{"compound": "Hg3S2Se", "space_group": "Cmc2_1", "method": "PBEsol", "bulk modulus B [GPa]": 57}